Simulation summary

Task: estimate the RPBE//rev-vdW-DF2 result for the reaction cyclo[CH(O)CHCHCH2CHCH]* + O* → cyclo[CH(O)CHCHCHCHCH]* + OH* on Ir(100) (remark: not checked against measurements).
Answer: reaction energy relative to isolated adsorbed species, without coadsorbate interactions -0.25 eV

Task: estimate the rev-vdW-DF2//r²SCAN+rVV10 result for InMe3 adsorbed on bare Ge(111), with adatoms and rest atoms (2×2) (coverage 0.60 per nm², reacted: split into InC2H6 (on Ge) and CH3 (on Ge), 1 In-C bond opened) (remark: the same calculation in r2SCAN+rVV10 missed its lab check; other products may be lower).
Answer: reactive adsorption energy from the gas (negative if exothermic) -1.70 eV

Q: What does PBEsol give for the band of the skeletal bend at N bonded to two C and Hf (mixed with the skeletal bend at Hf bonded to two N and two O; one mode per cell) at the reacting site before the step (O)2Hf(NEtMe)2* + H2O → (O)2Hf(NEtMe)(OH)* + HNEtMe (earlier: Hf(NEtMe)4 binds at O-H and loses NEtMe as HNEtMe, then the grafted group loses NEtMe as HNEtMe to another O-H) on a-SiO₂ (4.1 OH/nm²) (slab model with a cell area of 1.5 nm²) (remark: such values missed their lab check in r2SCAN+rVV10; one small patch, and a learned potential made the glass)?
A: The harmonic wavenumber is 399 cm-1.

Q: What does rev-vdW-DF2 give for TiF2 adsorbed on Al-terminated Al3Ti(110) precovered with 10.7 C per nm² (1.4 nm² cell) (remark: this method missed its lab check on clean surfaces; the surface itself rearranges; the layer rearranges into a lower form than its reference; an adsorbed state may be short-lived; the layer has a lower arrangement that the search missed; may include a further rebuilding of the surface)?
A: The energy of formation from Ti(s), HF(g) and H₂(g) is -6.15 eV and the adsorption energy penalty vs. the clean surface (positive = weaker binding) is -2.40 eV.